Simulation summary

Task: estimate the PBEsol+DMFT result for a neutral Co-on-Ni antisite defect in tetragonal B2CoN2NiY2 (#115) (32-atom cell).
Answer: largest long-lived d-shell local moment in the paramagnetic state 0.076 Bohr magnetons and maximum equal-time d-shell moment 1.414 Bohr magnetons

Q: What does PBEsol+DMFT give for N on the O site (site 1 of 3) in monoclinic Mn3O8Te (#12) (6.25% N) (remark: not the ground state)?
A: The largest long-lived d-shell local moment in the paramagnetic state is 3.836 Bohr magnetons and the maximum equal-time d-shell moment is 3.928 Bohr magnetons.

Task: estimate the PBEsol+DMFT result for Ni on the Al site in D0c AlPt3 (12.5% Ni).
Answer: largest long-lived d-shell local moment in the paramagnetic state 0.661 Bohr magnetons and maximum equal-time d-shell moment 1.056 Bohr magnetons

Task: estimate the PBEsol+DMFT result for tetragonal CaMnSb2(100) (#129) (6.4 Å film) (remark: not the ground state).
Answer: largest long-lived d-shell local moment in the paramagnetic state 2.923 Bohr magnetons and maximum equal-time d-shell moment 3.213 Bohr magnetons

Q: What does PBEsol+DMFT give for F on the O site (site 2 of 2) in triclinic MoO6TaV2 (#1) (1 in 18)?
A: The largest long-lived d-shell local moment in the paramagnetic state is 2.750 Bohr magnetons and the maximum equal-time d-shell moment is 2.878 Bohr magnetons.

Task: estimate the PBEsol+DMFT result for MgNi6P4 (P-6m2).
Answer: largest long-lived d-shell local moment in the paramagnetic state 0.052 Bohr magnetons, maximum equal-time d-shell moment 1.009 Bohr magnetons and effective mass enhancement 1.219

Q: What does PBEsol+DMFT give for rhombohedral C7Nb2Ta3V2 (#160)?
A: The largest long-lived d-shell local moment in the paramagnetic state is 0.207 Bohr magnetons and the maximum equal-time d-shell moment is 1.786 Bohr magnetons.

Q: What does PBEsol+DMFT give for CaLa2RhS5O (P1)?
A: The largest long-lived d-shell local moment in the paramagnetic state is 0.000 Bohr magnetons, the maximum equal-time d-shell moment is 1.177 Bohr magnetons and the effective mass enhancement is 1.027.

Task: estimate the PBEsol+DMFT result for alpha-Mn2O3 (#206).
Answer: largest long-lived d-shell local moment in the paramagnetic state 3.926 Bohr magnetons and maximum equal-time d-shell moment 4.004 Bohr magnetons

Q: What does PBEsol+DMFT give for Si on the Al site in rhombohedral AlCrIn2O6 (#146) (1 in 4)?
A: The largest long-lived d-shell local moment in the paramagnetic state is 2.962 Bohr magnetons and the maximum equal-time d-shell moment is 3.078 Bohr magnetons.

Task: estimate the PBEsol+DMFT result for AlCNb2 MAX phase (#194).
Answer: largest long-lived d-shell local moment in the paramagnetic state 0.077 Bohr magnetons, maximum equal-time d-shell moment 1.696 Bohr magnetons and effective mass enhancement 1.080

Q: What does PBEsol+DMFT give for a neutral Ta-on-Cr antisite in TaMo2CrN2 (P4mm) (24-atom cell)?
A: The largest long-lived d-shell local moment in the paramagnetic state is 2.325 Bohr magnetons and the maximum equal-time d-shell moment is 2.861 Bohr magnetons.

Q: What does PBEsol+DMFT give for rhombohedral Fe7Zr6 (#166)?
A: The largest long-lived d-shell local moment in the paramagnetic state is 0.833 Bohr magnetons, the maximum equal-time d-shell moment is 1.986 Bohr magnetons and the effective mass enhancement is 1.933.

Task: estimate the PBEsol+DMFT result for Au on the Pd site (site 1 of 2) in trigonal F3Pd (#150) (1 in 9).
Answer: largest long-lived d-shell local moment in the paramagnetic state 1.200 Bohr magnetons and maximum equal-time d-shell moment 1.567 Bohr magnetons

Task: estimate the PBEsol+DMFT result for tetragonal Fe5TaTi4(110) (#123) (4.2 Å film).
Answer: largest long-lived d-shell local moment in the paramagnetic state 0.798 Bohr magnetons, maximum equal-time d-shell moment 1.890 Bohr magnetons and effective mass enhancement 1.496

Q: What does PBEsol+DMFT give for a neutral interstitial O atom in tetragonal Cu2GeMnSe4 (#121) (32-atom cell)?
A: The largest long-lived d-shell local moment in the paramagnetic state is 4.551 Bohr magnetons and the maximum equal-time d-shell moment is 4.592 Bohr magnetons.

Task: estimate the PBEsol+DMFT result for cubic CaMn7O12 (#204) (remark: not the ground state).
Answer: largest long-lived d-shell local moment in the paramagnetic state 3.957 Bohr magnetons and maximum equal-time d-shell moment 4.037 Bohr magnetons

Q: What does PBEsol+DMFT give for tetragonal MgO4Ru (#88)?
A: The largest long-lived d-shell local moment in the paramagnetic state is 1.180 Bohr magnetons and the maximum equal-time d-shell moment is 1.923 Bohr magnetons.

Task: estimate the PBEsol+DMFT result for hexagonal Co2NiRu(11-20) (#187) (3.8 Å film).
Answer: largest long-lived d-shell local moment in the paramagnetic state 1.568 Bohr magnetons, maximum equal-time d-shell moment 1.875 Bohr magnetons and effective mass enhancement 5.142

Task: estimate the PBEsol+DMFT result for Sb on the Si site (site 5 of 5) in tetragonal Mo4Si10V (#139) (10% Sb).
Answer: largest long-lived d-shell local moment in the paramagnetic state 0.090 Bohr magnetons and maximum equal-time d-shell moment 1.792 Bohr magnetons

Q: What does PBEsol+DMFT give for hexagonal IrScTi (#189)?
A: The largest long-lived d-shell local moment in the paramagnetic state is 0.198 Bohr magnetons, the maximum equal-time d-shell moment is 1.622 Bohr magnetons and the effective mass enhancement is 1.103.

Q: What does PBEsol+DMFT give for rhombohedral AuCrTe2 (#166)?
A: The largest long-lived d-shell local moment in the paramagnetic state is 3.408 Bohr magnetons and the maximum equal-time d-shell moment is 3.611 Bohr magnetons.

Task: estimate the PBEsol+DMFT result for tetragonal RhRu2Ti3 (#123).
Answer: largest long-lived d-shell local moment in the paramagnetic state 0.088 Bohr magnetons, maximum equal-time d-shell moment 1.567 Bohr magnetons and effective mass enhancement 1.163

Task: estimate the PBEsol+DMFT result for trigonal Mo3S3Se5V (#156).
Answer: largest long-lived d-shell local moment in the paramagnetic state 0.551 Bohr magnetons and maximum equal-time d-shell moment 1.837 Bohr magnetons

Q: What does PBEsol+DMFT give for trigonal CNbSnV (#164)?
A: The largest long-lived d-shell local moment in the paramagnetic state is 0.208 Bohr magnetons and the maximum equal-time d-shell moment is 1.817 Bohr magnetons.

Task: estimate the PBEsol+DMFT result for monoclinic BeMnTe2 (#8) (remark: not the ground state).
Answer: largest long-lived d-shell local moment in the paramagnetic state 4.833 Bohr magnetons and maximum equal-time d-shell moment 4.851 Bohr magnetons

Task: estimate the PBEsol+DMFT result for Li on the Fe site (site 1 of 3) in rhombohedral FeGa (#166) (1 in 13).
Answer: largest long-lived d-shell local moment in the paramagnetic state 1.500 Bohr magnetons and maximum equal-time d-shell moment 2.165 Bohr magnetons

Task: estimate the PBEsol+DMFT result for hexagonal InPdTi (#189).
Answer: largest long-lived d-shell local moment in the paramagnetic state 0.433 Bohr magnetons, maximum equal-time d-shell moment 1.694 Bohr magnetons and effective mass enhancement 1.466

Task: estimate the PBEsol+DMFT result for shcherbinaite (O5V2).
Answer: largest long-lived d-shell local moment in the paramagnetic state 0.042 Bohr magnetons and maximum equal-time d-shell moment 1.463 Bohr magnetons

Q: What does PBEsol+DMFT give for trigonal AuCoIn(11-20) (#156) (6.7 Å film)?
A: The largest long-lived d-shell local moment in the paramagnetic state is 1.544 Bohr magnetons and the maximum equal-time d-shell moment is 1.807 Bohr magnetons.

Q: What does PBEsol+DMFT give for trigonal I6KMnSb(11-20) (#149) (3.8 Å film)?
A: The largest long-lived d-shell local moment in the paramagnetic state is 4.858 Bohr magnetons and the maximum equal-time d-shell moment is 4.872 Bohr magnetons.

Q: What does PBEsol+DMFT give for rhombohedral Fe2LaSi(11-20) (#160) (5.9 Å film)?
A: The largest long-lived d-shell local moment in the paramagnetic state is 1.675 Bohr magnetons, the maximum equal-time d-shell moment is 2.278 Bohr magnetons and the effective mass enhancement is 2.792.